Simulation summary

As measured, OsP4 (P21/c) has a band gap of 0.4 eV (r, CdP4 type, powder, 300 to 500 K, thermal gap, twice the resistivity activation energy, resistivity vs temperature).
Q: What does HSE06 give for α-osmium tetraphosphide?
A: The calculated energy gap is 1.27 eV.